We ran HSE on CaTiCl5 (C2/c) and found that its formation enthalpy is -2.12 eV per atom.

When CsRbP₂O₅ (P1) is calculated with GGA-PBEsol, the formation enthalpy is -2.12 eV per atom.

We ran DFT-LDA on anatase-type ZrO₂ (remark: doubtful: it includes the strain energy of another functional's geometry) and found that its formation enthalpy is -3.80 eV per atom. When ZrO2 (phase not stated) is measured, the formation enthalpy is -1100.6 kJ/mol (298 K).

When SbGaO₂S (P4mm) is calculated with DFT-LDA, the formation enthalpy is -1.43 eV per atom.

We ran GGA-PBEsol on Cu₂CoAlO₄ (P3̄m1) and found that its formation enthalpy is -1.56 eV per atom.

When Ga₆BN₂As₅ (Cm) is calculated with r²SCAN, the formation enthalpy is -0.25 eV per atom.

When Ga5Sb3N7As (P3m1) is calculated with r2SCAN+rVV10, the formation enthalpy is 0.03 eV per atom.

We ran r2SCAN+rVV10 on Ba2CoLiN (P4/mmm) and found that its formation enthalpy is -0.23 eV per atom.

We ran PET-OMat-S (machine-learned potential) on In3Ba2SrAsSb2 (Amm2) (remark: doubtful: it relaxed to a cell whose proportions differ from the given one's by over 8%) and found that its formation enthalpy is -0.64 eV per atom.

When AgInAl₂Te₄ (I4̄) is calculated with HSE (remark: doubtful: it includes the strain energy of another functional's geometry), the formation enthalpy is -0.35 eV per atom.

When Cu3MnSe2S2 (Cmm2) is calculated with HSE, the formation enthalpy is -0.32 eV per atom.

When Nb₂Sn₃SSe₉ (P3m1) is calculated with rev-vdW-DF2, the formation enthalpy is -0.51 eV per atom.